LDA gives the monoclinic zirconium dioxide(001) surface (7.8 Å film) an E_vac − E_CBM of 3.82 eV. In experiments on ZrO2 (phase not stated), the electron affinity is 2.5 eV.
r2SCAN predicts that the InAlTl2Se4(100) surface (space group No. 121) (8.0 Å film) has an E_vac − E_CBM of 4.77 eV.
PBE predicts that the (001) surface of TiGe2O6 (space group C2) (17.6 Å film) has an E_vac − E_CBM of 4.22 eV.
HSE06 predicts that a 2D slab of ordered InI0.5Cl0.5 has an E_vac − E_CBM of 2.54 eV.